DFT results

| Formula | System | Method | Remark | Result |
|---|---|---|---|---|
| SiO2 on 4H-SiC(0001) and (000-1) (model 2) | model's 6 Si atoms bonded to three O and one C in the amorphous SiO2 in a stack | PBEsol on HSE06 geometries | atoms' shifts narrowly missed their lab check; one small model of the interface; the frozen core made Si's shifts 12% too large in test molecules; includes this model's interface dipole | mean initial-state Si 2p binding-energy shift (relative to the mean line inside the 4H-SiC) 0.75 eV; lowest initial-state Si 2p binding-energy shift (relative to the mean line inside the 4H-SiC) 0.60 eV; highest initial-state Si 2p binding-energy shift (relative to the mean line inside the 4H-SiC) 0.88 eV |
| HfO2/SiO2/Si(001) stack with Al doping in the dielectric | model's 2 Si atoms bonded to three Si and one O in the Si in a stack | PBEsol on HSE06 geometries | atoms' shifts narrowly missed their lab check; one small model of the interface; the frozen core made Si's shifts 12% too large in test molecules | average initial-state binding-energy shift ΔE_B of the Si 2p level from its mean in the silicon interior 0.56 eV; lowest initial-state contribution to the Si 2p chemical shift from the mean peak position inside the silicon 0.54 eV; upper end of the range of initial-state Si 2p BE shifts from the mean line inside the Si 0.57 eV |
| SiO2 on Si(111) | model's 36 Si atoms bonded to four O in the amorphous SiO2 in a stack | PBEsol on HSE06 geometries | atoms' shifts narrowly missed their lab check; one small model of the interface; the frozen core made Si's shifts 12% too large in test molecules; includes this model's interface dipole | average initial-state binding-energy shift ΔE_B of the Si 2p level from its mean in the silicon interior 1.25 eV; lowest initial-state contribution to the Si 2p chemical shift from the mean peak position inside the silicon 0.92 eV; upper end of the range of initial-state Si 2p BE shifts from the mean line inside the Si 1.58 eV |